DFT results

When the gas-phase dissociative ionization e⁻ + GeH3(NMe2) → GeH2(NMe2) + H⁺ + 2 e⁻ is calculated with ωB97M-V//ωB97X-D3(BJ) (remark: not checked against measurements), the thermochemical threshold energy at 0 K is 16.78 eV. When the polar dissociation of an isolated TaClBr$_{3}$ molecule to TaClBr$_{2}$⁺ and Br⁻ by electron impact is calculated with CCSD(T)//ωB97X-D3(BJ) (remark: not checked against measurements), the thermochemical threshold energy at 0 K is 7.79 eV.